According to r²SCAN, Sr6Mo5O20(AsO4) (P-1) has a shear modulus of elasticity of 35 GPa and a Young modulus of 90 GPa. According to r2SCAN+D3, SnZrCa2N4 (#13) has a shear modulus of elasticity of 113 GPa and a Young modulus of 276 GPa. At the r2SCAN+rVV10 level, Bi3SbS6 (P21/m) shows a shear modulus of elasticity of 10 GPa and a Young modulus of 27 GPa. According to r²SCAN, MgAs2O4 (#135) has a shear modulus of elasticity of 31 GPa and a Young modulus of 81 GPa. According to r²SCAN, Hf2N (dihafnium nitride) (#164) has a shear modulus of elasticity of 111 GPa and a Young modulus of 279 GPa. At the r²SCAN level, EuCo2B2 (I4/mmm) shows a shear modulus of elasticity of 86 GPa and a Young modulus of 206 GPa. At the r²SCAN level, Ni2Si3 (P63/mmc) shows a shear modulus of elasticity of 72 GPa and a Young modulus of 189 GPa. At the r²SCAN level, Zr6AgC3S6 (#162) shows a shear modulus of elasticity of 23 GPa and a Young modulus of 63 GPa. At the r2SCAN+rVV10 level, In32GeBi30Te (#8) shows a shear modulus of elasticity of 14 GPa and a Young modulus of 38 GPa. At the r²SCAN level, RhTa (#123) shows a shear modulus of elasticity of 88 GPa and a Young modulus of 238 GPa. At the r2SCAN+rVV10 level, MoBi14YAs8S12 (#8) shows a shear modulus of elasticity of 25 GPa and a Young modulus of 63 GPa. At the r2SCAN+rVV10 level, PaLiO3 (#166) shows a shear modulus of elasticity of 68 GPa and a Young modulus of 178 GPa.